Calculated properties

WMo<sub>2</sub>S<sub>6</sub>, sheet, isotropic in-plane strain of +4.5% by WC => ionisation energy 5.6 eV
Ni<sub>6</sub>Pd<sub>2</sub>Sn<sub>3</sub>Sb (Pmm2), +1% axial strain along [001] at fixed cross-section by r2SCAN+rVV10 => density of electronic states g(E) within roughly 0.4 eV on either side of the Fermi level 0.619 states/eV per atom, E(ε) − E(0) 1.147 meV atom⁻¹, applied uniaxial stress (σ > 0 for tension) 2.195 GPa
CuReO<sub>4</sub> (I4<sub>1</sub>cd) by rev-vdW-DF2 (remark: doubtful) => m<sub>h</sub>* (harmonic average over directions) 5.524 m_e
Nb<sub>4</sub>Al<sub>3</sub> (I4/mmm) by PET-OMAD-S (machine-learned potential) => B<sub>0</sub> 129 GPa